We ran DFT-HSE06 on SnIn2Te2 in #12 and found that its computed band gap is 0.00 eV. We ran DFT-HSE06 on NaPdBr4 in P21/c and found that its computed band gap is 1.50 eV. We ran DFT-HSE06 on NbMnBa2O6 in #15 and found that its computed band gap is 2.68 eV. We ran DFT-HSE06 on gray selenium and found that its computed band gap is 1.57 eV. Measurements on it find a band gap of 1.8 eV (grey (trigonal)). When FeO3 in C2/m is calculated with DFT-HSE06, the computed band gap is 2.76 eV. When Cu2FeInSe4 in I-42m is calculated with DFT-HSE06, the computed band gap is 1.14 eV. When TlNaCs2Cl4 in #10 is calculated with DFT-HSE06, the computed band gap is 4.54 eV. When NaBiSe2O8 in #12 is calculated with DFT-HSE06, the computed band gap is 4.63 eV.